First-principles data

Crystal  Space group  Theory  Result
BaSrSiO4  P2_1/m  r2SCAN meta-GGA  quadrupole coupling size (Sr) 52.0 MHz; highest NQR line (Sr) 8.53 MHz; field gradient Vzz (Si) 0.46 ×10²¹ V/m²; field gradient's asymmetry (Si) 0.85
CrPd3  I4/mmm  r2SCAN meta-GGA  electrons per atom (filled shells, Cr 3d) 4.8; band centre from the Fermi level (filled shells, Cr 3d) -1.79 eV; electrons per atom (filled shells, Pd 4d) 9.3; band centre from the Fermi level (filled shells, Pd 4d) -2.79 eV
Mg2Ni2Ge3  C2/m  r2SCAN meta-GGA  bulk modulus 101 GPa
CuBeCr4Se8  F-43m  r2SCAN meta-GGA  magnetisation 0.47 T; spin polarisation at Fermi level 74 %
K2UPuO6  Fm-3m  r2SCAN+U  electrons per atom (filled shells, K 3p) 6.0; band centre from the valence band top (filled shells, K 3p) -12.73 eV; electrons per atom (filled shells, U 6d) 1.7; band centre from the valence band top (filled shells, U 6d) -3.78 eV; electrons per atom (filled shells, U 5f) 2.4; band centre from the valence band top (filled shells, U 5f) -2.62 eV
CsTaPS6  P2_1/c  r2SCAN+rVV10  mean Bader basin volume (Cs) 39.1 Å³; mean Bader basin volume (Ta) 12.0 Å³; mean Bader basin volume (P) 10.0 Å³; mean Bader basin volume (S) 28.8 Å³
Cs2MgPuBr6  Fm-3m  r2SCAN+rVV10  energy above hull 28 meV/atom; cohesive energy 3.48 eV/atom; density 4.81 g/cm³; formation energy with spin-orbit coupling -1.849 eV/atom
Gd3Ni8Sn4  P6_3mc  r2SCAN meta-GGA  volume 16.9 Å³ per atom
Rh5InAl4  P4/mmm  r2SCAN meta-GGA  elastic constant (C11) 359 GPa; elastic constant (C12) 109 GPa; elastic constant (C13) 145 GPa; elastic constant (C33) 299 GPa; elastic constant (C44) 105 GPa; elastic constant (C66) 103 GPa
BaZnSn4  Cmcm  r2SCAN meta-GGA  width of hyperbolic range 0.00 eV; mean interband ε2 from 800 to 2500 nm 41
Ti10In3Sb3  P-62m  r2SCAN meta-GGA  states at the Fermi level per eV per atom of its element (Ti 3d) 0.92; states at the Fermi level per eV per atom of its element (In 5s) 0.004; states at the Fermi level per eV per atom of its element (In 5p) 0.078; states at the Fermi level per eV per atom of its element (Sb 5s) 0.003; states at the Fermi level per eV per atom of its element (Sb 5p) 0.050
NaSrBiSe3  P2_1/m  r2SCAN shifted to the HSE06 gap + spin-orbit coupling  refractive index at 589 nm (at 22° from a) 3.34; refractive index at 589 nm (at 22° from c) 3.45; refractive index at 589 nm (along b) 3.99